Formula & Symmetry & System & Theory & Remark & Result \\
\hline
clean GaN(101̄0) surface & - & Si atom (bonded to 4 F, and to N of the surface) of intact adsorbed SiF4, adsorbed at a surface density of 1.01 × 10¹⁴ per cm² & r²SCAN ΔSCF on r²SCAN+rVV10 geometries & its lab check passed, but had no case like this; partly dissociated, with a bond stretched by over 18% & core-level Si 2p3/2 binding energy (from the vacuum level of the adsorbate-free surface, calibrated to one measured line) 108.63 eV \\
a-SiO₂ surface at a coverage of 4.1 OH/nm² & - & band of the rock of CH3 bonded to N (one mode per cell) at the reacting site after the step O-H* + (O)2Hf(NEtMe)2* → (O)3Hf(NEtMe)* + HNEtMe (earlier: Hf(NEtMe)4 binds at O-H and loses NEtMe as HNEtMe, then the grafted group loses NEtMe as HNEtMe to another O-H), in-plane cell area of 1.5 nm² & GGA-PBEsol & not checked against measurements; one small patch, and a learned potential made the glass; the product may have lower forms & infrared intensity (per cell, field normal to the surface) 0.0 km/mol \\
surface-fluorinated bixbyite In₂O₃(111) (F coverage: 3.4 atoms/nm²) & - & ligand transfer F* + Al(CH3)3 → CH3* + AlF(CH3)2, which hands CH3 to a top In atom (originally bonded to 3 O and 3 F; already with 2 CH3 in place of as many F; already 2.7 Å from its original site), surface area of 1.78 nm² per cell & rev-vdW-DF2//r²SCAN+rVV10 & not checked against measurements; the reagent may bind far more strongly at the surface's O & adsorption energy before reaction (negative if bound) -1.53 eV \\
combined attack of HF and H₃O⁺ on a ScCl₂(H₂O)-OSc(OH)₂(H₂O) cluster representing Sc₂O₃ with Sc–O bond rupture in aqueous medium & - & reactants plus 3 explicit H2O, preformed etchant complex conc. 1 M, incoming group attaches to the metal first & PBE0-D3(BJ)/SMD//B3LYP-D4 & this method missed its lab check; the metal has fewer neighbors than in many solids, so may react far more easily than its film; the metal may hold too few waters; ωB97M-V's barriers on metals are below measured ones; forms with a further bridge, which can be much lower, were left out & Gibbs energy barrier at 25 °C (largest rise from the reactants or any minimum reached first) 46.0 kJ/mol; log10 of the Eyring rate per bond in s⁻¹ (25 °C, 1 mol/L of preassociated etchant) 4.7 \\
bare rutile GeO2(110) & - & ordered monolayer of the sulfonic acid C6H6O3S (R-SO3H → RSO3* + H*, R = phenyl, H* on a surface anion), 4.2 molecules per nm², 3 per cell & BEEF-vdW on rev-vdW-DF2 geometries & this kind of calculation missed its lab check; sensitive to the slab's thickness; such changes were mostly too negative; not every molecule is bonded to the surface; protons moved, so the layer isn't quite the equation's product & change in work function on coating (the step in the vacuum level, with no band bending) -2.54 eV \\
layered hexagonal Al₀.₇₅Sc₀.₂₅N alloyed with Ca and Zr (8.33% and 8.33% of the cation sublattice, respectively), flat layers imposed & - & relaxed lattice parameters and positions (zero stress), one Al₂₈Sc₁₂Zr₄Ca₄N₄₈ SQS, no configurational averaging & r²SCAN+rVV10 & - & volume per cation site 23.12 Å³; c/a ratio 1.253 \\
O vacancy near the Al₂O₃/As-terminated GaAs(001) interface & - & a-Al₂O₃ region, 4.0 Å from interface 1 (top face of As-terminated GaAs(001) facing Al₂O₃), 3-fold coordinated to Al & TASK & one site in one model; a metastable level in HSE06; not converged with the cell's size; a lower structure may be missing; the same calculation in HSE06 missed its lab check & transition level above valence band of GaAs (+2/+1) 0.46 eV \\
amorphous In-Ga-Zn oxide (In:Ga:Zn = 2:1:3) & - & O atom (bonded to 1 In, 1 Ga and 2 Zn; 3.24 Å from the defect) at an O vacancy (charge 0; the missing O was bonded to 2 In and 1 Zn; nearest metals In at 1.7 Å, In at 2.2 Å, Zn at 2.4 Å, In at 3.0 Å and In at 3.1 Å) & HSE06 on r²SCAN geometries & such values missed their lab check; a learned potential made the glass; the sign means little, as η is near 1 & quadrupole coupling C_Q of ¹⁷O -2.14 MHz \\
amorphous In-Ga-Zn oxide (In:Ga:Zn = 3:2:1) & - & O atom (of a hydroxyl; neighbours Ga at 1.89 Å (which has 4 O), In at 2.22 Å (6 O); H at 0.970 Å; 0.97 Å from the defect) at an O vacancy holding two H (charge +2; as one H on metal and a hydroxyl; the missing O was bonded to 1 In, 1 Ga and 1 Zn; nearest metals Zn at 1.9 Å, Ga at 1.9 Å, In at 2.3 Å, Ga at 3.3 Å and In at 3.7 Å) & r²SCAN & not checked against measurements; a learned potential made the glass; without the cell's charged background, about 0.2 eV higher per unit of positive charge; with the core hole its sign may differ & initial-state O 1s binding-energy shift (relative to its element's mean in the defect-free film) 1.11 eV; initial-state O 1s binding-energy shift (relative to the same atom without the defect) 1.12 eV \\
monoclinic ZrO2 & P21/c & Si on Zr's site next to a vacancy of O, charge +1, spin 1/2, on the O site with 3 Zr at a mean 2.09 Å, about C1 symmetry, nucleus: O with 1 Si at 1.70 Å and 3 Zr at 2.22 to 2.64 Å, 3.85 Å from the atom with the most spin & HSE06 & this charge is never the stable one & net p spin on the atom (in its PAW sphere) 0.012 electrons \\
HfSiO4 & I41/amd & Cu on Hf's site, net spin 4 μB at charge +1 and 3 μB at charge 0 & DD-r²SCAN + one-dimensional multiphonon theory with HSE06 coupling & the same atoms are lower as another defect; the spin is unsure; the carrier changes its orbital on the way; a real capture probably passes through an excited state; from an extrapolated curve; near or past the s-wave limit, so it only shows fast capture; such values missed their lab check badly, and real capture can be far faster & direct multiphonon capture cross-section at 300 K (hole capture at charge 0) 1.6e-14 cm² \\
non-polar orthorhombic HfO₂ (space group Pbcn) co-doped with 3.12 cat.% Sc and 3.12 cat.% P & - & relaxed lattice parameters and positions (zero stress), one Hf₃₀ScPO₆₄ SQS, no configurational averaging & r²SCAN & not checked against measurements & energy relative to the polar Pca21 phase 19.9 meV per formula unit \\
homogeneous gas reaction in which ZrF₄ and SiH₂Cl₂ swap ligands to yield ZrHF₃ and SiHCl₂F & - & - & ωB97M-V//ωB97X-D3(BJ) & not checked against measurements & reaction enthalpy at 298 K 72.7 kJ/mol; Gibbs energy of reaction at 100 °C and 1 bar 67.1 kJ/mol; Gibbs energy of reaction at 200 °C and 1 bar 65.5 kJ/mol; Gibbs energy of reaction at 300 °C and 1 bar 63.9 kJ/mol; Gibbs energy of reaction at 400 °C and 1 bar 62.3 kJ/mol \\
Al(N(CH₃)₂)2 + RuF₅ → Al(N(CH₃)₂)2F + RuF₄ (all species adsorbed, RuAl(110), Al/Ru termination) & - & - & r²SCAN+rVV10//rev-vdW-DF2 & the same calculation in rev-vdW-DF2 missed its lab check; a lower path, on which other bonds change too, may exist; the slab's lower magnetic state isn't used & activation barrier from the separately adsorbed reactants 0.59 eV \\
hexagonal BN & - & complex formed by a C substitutional on B and a C substitutional on N, at the measured lattice, charge -1, spin 1/2, about C2v symmetry, nucleus: C with 1 C at 1.40 Å and 2 B at 1.48 Å, part of the defect, 1.4 Å from the atom with the most spin & HSE06 & - & principal ¹³C hyperfine value (smallest in size) -24.8 MHz; principal ¹³C hyperfine value (middle in size) -27.7 MHz; principal ¹³C hyperfine value (largest in size) -28.5 MHz; core-polarization part of the isotropic ¹³C hyperfine coupling 3.59 MHz \\
a-InGaZnO (In:Ga:Zn = 1:4:1) & - & O atom (neighbours Ga at 1.89 Å (which has 4 O), Ga at 1.93 Å (4 O), Ga at 1.95 Å (4 O); 2.32 Å from the defect) at an O vacancy with one H 2.5 Å away (charge +1; as H on metal; the missing O was bonded to 3 Ga; the metals nearest to the vacant site are Ga at 1.8 Å, Ga at 2.2 Å, Ga at 2.3 Å, Zn at 2.8 Å and Ga at 3.1 Å) & HSE06 ΔSCF on r²SCAN geometries & not checked against measurements; a learned potential made the glass; without the cell's charged background, about 0.2 eV higher per unit of positive charge & core-level O 1s binding-energy shift (relative to its element's mean in the defect-free film) 0.69 eV \\
lone Co adatom on 1.5% biaxially compressed Au(111) & - & - & r²SCAN+rVV10 & - & distance to the nearest Au atom (at the easiest hop's saddle) 2.46 Å; height above the clean surface's outermost atom (at the easiest hop's saddle) 1.78 Å; Bader charge (at the easiest hop's saddle) 0.51 e; magnitude of its Hirshfeld spin moment (at the easiest hop's saddle) 2.20 μB \\
a-InGaZnO (In:Ga:Zn = 5:1:3) & - & In atom (bonded to 5 O; 3.89 Å from the defect) at an O vacancy (charge +2; the missing O was bonded to 2 In and 2 Zn; nearest metals Zn at 2.4 Å, In at 2.6 Å, Zn at 2.6 Å, In at 2.7 Å and In at 3.3 Å) & HSE06 on r²SCAN geometries & such values missed their lab check, which had only other elements; a learned potential made the glass; includes a lasting rearrangement of the glass & quadrupole coupling C_Q of ¹¹⁵In -161 MHz \\
shorted thin-film capacitor of wurtzite-structured Al₀.₆₇Sc₀.₃₃N(0001) with Ti-terminated TiN(111) as top and bottom electrodes & - & 8 cation planes thick, ordered alloy with zigzag chains of the rarer cation, rock-salt TiN strained to fit the film, abrupt single-domain model, with 1/3 N removed and 1/3 O added for each outermost cation at its top interface, polarized toward the top interface & LDA on r²SCAN+rVV10 geometries & not checked against measurements; the electrode is strained by up to 5.6%; includes any change in the interface's reconstruction & energy change from the stoichiometric interface (relative to N2 and O2 at 0 K, uncorrected) -3.13 eV per N replaced \\
gas-phase dissociative ionization e⁻ + InCl3(NCMe) → InCl2(NCMe) + Cl⁺ + 2 e⁻ & - & NCMe: acetonitrile & CCSD(T)//ωB97X-D3(BJ) & not checked against measurements & thermochemical threshold energy at 0 K 16.90 eV \\
InGaZnO₄ in the amorphous state & - & O atom (bonded to 1 In and 2 Ga; 3.58 Å from the defect) at an O vacancy holding one H (charge -1; as H on metal; the missing O was bonded to 1 In and 2 Ga; nearest metals Ga at 1.7 Å, Ga at 1.8 Å, In at 2.4 Å, Zn at 2.8 Å and Zn at 3.2 Å) & HSE06 on r²SCAN geometries & such values missed their lab check; a learned potential made the glass; metals trap two of the electrons, and in HSE06 such forms are almost never as stable as charge +1 & quadrupole coupling C_Q of ¹⁷O 6.03 MHz \\
Se1 Zn1 & - & complex formed by an Al substitutional on Zn and a missing Zn atom, charge -1, atom: Se with 3 Zn at 2.38 to 2.39 Å, 2.3 Å from the defect & HSE06 ΔSCF on r²SCAN geometries & such values missed their lab check, which had only other elements & core-level Se 3d binding-energy shift (relative to the perfect crystal) -1.13 eV \\
bare, distorted (100) surface of cubic TaN & - & surface N atom (bonded to 4 Ta, and to Si of the adsorbate; 0.2 Å above the adsorbate-free surface's top heavy atom) beside intact adsorbed trisilylamine, adsorbed at a surface density of 0.65 × 10¹⁴ per cm² & RPBE ΔSCF on r²SCAN+rVV10 geometries & its lab check passed, but had no case like this; the thin slab distorts; the surface is metastable, as it has a lower form; the slab is probably too thin, so it may be 0.4 eV off; at best metastable, as a reacted form is lower; a bond of the surface opens & core-level N 1s binding energy (from the Fermi level, calibrated to one measured line) 397.94 eV; core-level N 1s binding-energy shift (relative to the substrate's own line) -0.51 eV \\
amorphous Ga-Zn oxide (Ga:Zn = 1:2) & - & O atom (bonded to 4 Zn; 3.21 Å from the defect) at an O vacancy (charge +2; the missing O was bonded to 1 Ga and 2 Zn; nearest metals Zn at 2.4 Å, Ga at 2.4 Å, Zn at 3.0 Å, Zn at 3.2 Å and Zn at 3.5 Å) & r²SCAN & such values missed their lab check; a learned potential made the glass & quadrupole coupling C_Q of ¹⁷O 2.81 MHz; field-gradient asymmetry η 0.58 \\
Si vacancy with added 4 H near the interface of Si₃N₄ on Si(001) & - & 1.2 Å on the silicon side of interface no. 1 & HSE06 & one site in one model; one charge is only metastable; a nearby site is lower; a lower state of another sort isn't counted; includes a wider rearrangement of the stack; its depth differs with its charge; this method missed its lab check & transition level above valence band of Si (+2/+1) -0.44 eV \\
zinc-blende SiGe & F-43m & interstitial Co, an ordered alloy, charge +1, spin 1, about Td symmetry, nucleus: Ge with 4 Si at 2.40 to 2.44 Å and 1 Co at 2.81 Å, 2.81 Å from the atom with the most spin, mean of 6 alike & HSE06 & the isotropic part lacks core polarization & isotropic ⁷³Ge hyperfine coupling a -4.38 MHz; axial ⁷³Ge hyperfine coupling b (A∥ = a + 2b) 0.20 MHz \\
extra Sb atom in phosphosilicate glass with one P to eight Si & - & charge +3, Fermi level at the gap centre, ⟨lowest-energy site⟩ averaged over the simulation cells & r²SCAN & not checked against measurements; the glass is a bond-switching model & solution energy (against bulk Sb) 6.15 eV; solution energy (against a free Sb atom) 3.61 eV \\
initially bare α-Al2O3(0001), after replacing 2.9 O per nm² by S & - & reaction O(surface) + 1/2 S2(g) → S(surface) + 1/2 O2(g), surface area of 1.37 nm² per cell & rev-vdW-DF2//r²SCAN+rVV10 & not checked against measurements; a rebuilt layer, which a real surface needn't reach & mean reaction energy (from zero up to this coverage) 2.22 eV \\
F incorporated interstitially just under the mixed Si–Ti termination of TiSi(210) & - & axes b < c < a, the most weakly bound atom of an adsorbed layer of 10.3 F atoms/nm² (10 per cell), with the others left on the surface, most stable site 2.15 to 4.3 Å deep & rev-vdW-DF2 & - & largest displacement of a host atom (in the cell, from all its F atoms together) 0.64 Å; strain energy of the host lattice (in the cell, from all its F atoms together) 3.20 eV \\
hydroxylated monoclinic HfO2(-111), with 2.3 terminal OH and 2.3 bridging OH per nm² & - & band of the Si-H stretch of SiH bonded to Hf and two O (one mode per cell) at the reacting site after the step O-H* + SiH3(NSi2H6) → O-SiH3* + disilazane, 1.3 nm² cell & rev-vdW-DF2 & the product may have lower forms & mean length of the stretching bonds 1.494 Å \\
Be-doped SiGe (F-43m, 6.25% of Si sites substituted, 1.5×10²¹ cm⁻³) & - & chemically ordered alloy, periodic neutral impurities, r2SCAN lattice of the undoped host, spin-orbit coupling neglected & TASK on r²SCAN geometries & not checked against measurements & shift of the valence band edge on doping (aligned at the host's cores) 0.322 eV; spectral weight kept by the valence band edge 94 %; share of the valence band edge on Be 3.8 %; shift of the conduction band edge on doping (aligned at the host's cores) 0.191 eV; spectral weight kept by the conduction band edge 98 %; share of the conduction band edge on Be 0.9 % \\
N1 Zr1 & Fm3̄m & O interstitial, energetically preferred site, O with 4 Zr and 4 N neighbors & r²SCAN & - & shortest O-Zr distance 2.03 Å; shortest O-N distance 2.28 Å; distance of O from the nearest ideal N site 1.99 Å \\